DFT results

Q: What does r2SCAN meta-GGA give for Ru3WO8 (space group Immm, no. 71)?
A: The density of states within about 0.4 eV of the Fermi level is 0.445 states/eV per atom.

Task: estimate the DFT (PBEsol) result for BeRuTi2 (space group P4/mmm).
Answer: density of states within about 0.4 eV of the Fermi level 0.492 states/eV per atom, shear modulus (Hill average) 87.49 GPa, Young's modulus (Hill average) 225.7 GPa, highest zone-centre vibration of the computed cell 480.1 cm⁻¹, energy of mixing from BeTi and RuTi in the Pm-3m structure 47.84 meV/atom and Poisson's ratio (Hill average) 0.290

Task: estimate the HSE06 hybrid DFT result for Hf10PbSi (space group C2/m, no. 12).
Answer: density of states within about 0.4 eV of the Fermi level 0.614 states/eV per atom

Q: What does r2SCAN meta-GGA give for Sc6NiRu2Ir3 (space group C2/m, no. 12)?
A: The density of states within about 0.4 eV of the Fermi level is 0.327 states/eV per atom, the highest zone-centre vibration of the computed cell is 294.8 cm⁻¹ and the energy of mixing from Sc2RuIr and Sc2NiIr in the P4/mmm structure is -22.69 meV/atom.

Q: What does DFT (PBEsol) give for Mo10AlSn (space group C2/m)?
A: The density of states within about 0.4 eV of the Fermi level is 0.844 states/eV per atom, the shear modulus (Hill average) is 80.99 GPa, the Young's modulus (Hill average) is 218.7 GPa, the highest zone-centre vibration of the computed cell is 329.4 cm⁻¹, the energy of mixing from Mo5Al and Mo5Sn in the Cmmm structure is 3.788 meV/atom and the Poisson's ratio (Hill average) is 0.350.

Task: estimate the BLYP result for CaNiC (space group P42/mmc).
Answer: density of states within about 0.4 eV of the Fermi level 0.476 states/eV per atom

Q: What does MS-PBEl give for VMoSi4 (space group C2/m, no. 12)?
A: The density of states within about 0.4 eV of the Fermi level is 0.330 states/eV per atom.

Q: What does rVV10 give for ZrW3Se7Te (space group P3m1, no. 156)?
A: The density of states within about 0.4 eV of the Fermi level is 0.211 states/eV per atom, the shear modulus (Hill average) is 24.68 GPa, the Young's modulus (Hill average) is 62.93 GPa, the elastic constant C11 is 136.9 GPa, the elastic constant C12 is 46.57 GPa and the elastic constant C13 is 12.73 GPa.

Q: What does r2SCAN meta-GGA give for Y2SbSe (space group C2/m, no. 12)?
A: The density of states within about 0.4 eV of the Fermi level is 0.376 states/eV per atom and the highest zone-centre vibration of the computed cell is 187.8 cm⁻¹.

Task: estimate the r2SCAN meta-GGA result for Lu10CuAu (space group I4/mmm, no. 139) (-1.2% uniaxial deformation along [001]).
Answer: density of states within about 0.4 eV of the Fermi level 1.214 states/eV per atom, energy relative to the unstrained cell 0.891 meV/atom and uniaxial stress, positive in tension -0.820 GPa

Task: estimate the SOGGA11 result for Pd9InSb2 (space group P-3m1, no. 164) (constrained to the Ni9InSb2 lattice).
Answer: density of states within about 0.4 eV of the Fermi level 0.287 states/eV per atom

Q: What does OFR2 give for Y3AlO (space group Pm-3m, no. 221)?
A: The density of states within about 0.4 eV of the Fermi level is 0.587 states/eV per atom.

Q: What does revTPSS give for Ga2AlN2P (space group P3m1, no. 156)?
A: The density of states within about 0.4 eV of the Fermi level is 0.064 states/eV per atom.

Task: estimate the HSE06 hybrid DFT result for TaNbW2BC (space group P1).
Answer: density of states within about 0.4 eV of the Fermi level 0.298 states/eV per atom and energy of mixing from TaNbW2C2 and TaNbW2B2 in the Pm structure -18.67 meV/atom

Q: What does DFT (PBEsol) give for Co2AgAl2 (space group C2/m)?
A: The density of states within about 0.4 eV of the Fermi level is 0.810 states/eV per atom, the spin polarisation near the Fermi level is -47.13 % and the largest spin moment on one atom is 1.331 μB.

Task: estimate the N12 result for InAuCu2Sn8 (space group I4/mmm, no. 139).
Answer: density of states within about 0.4 eV of the Fermi level 0.433 states/eV per atom

Q: What does HISS+SOC give for Sc3RhZn2 (space group P4/mmm, no. 123)?
A: The density of states within about 0.4 eV of the Fermi level is 0.421 states/eV per atom.

Q: What does r2SCAN meta-GGA give for ZrV5C6 (space group P4/mmm) (on the lattice of ZrTi5C6)?
A: The density of states within about 0.4 eV of the Fermi level is 0.647 states/eV per atom.

Task: estimate the DFT-LDA result for Zr3Au6Fe2Co (space group C2/m, no. 12) (constrained to the Zr3Ir6Fe2Co lattice).
Answer: density of states within about 0.4 eV of the Fermi level 0.562 states/eV per atom

Q: What does GAM give for MgPd2Sb (space group Immm, no. 71)?
A: The density of states within about 0.4 eV of the Fermi level is 0.320 states/eV per atom.

Q: What does r2SCAN+SOC give for TaMo3 (space group Immm, no. 71)?
A: The density of states within about 0.4 eV of the Fermi level is 0.483 states/eV per atom.

Q: What does HSE06 hybrid DFT give for TiIrRh2 (space group P4/mmm, no. 123)?
A: The density of states within about 0.4 eV of the Fermi level is 0.578 states/eV per atom and the highest zone-centre vibration of the computed cell is 274.7 cm⁻¹.

Task: estimate the r2SCAN meta-GGA result for Ga2AlN2Sb (space group Cm, no. 8).
Answer: density of states within about 0.4 eV of the Fermi level 0.172 states/eV per atom and highest zone-centre vibration of the computed cell 594.1 cm⁻¹

Task: estimate the r2SCAN+SOC result for WZnAl2 (space group Fmmm, no. 69).
Answer: density of states within about 0.4 eV of the Fermi level 0.081 states/eV per atom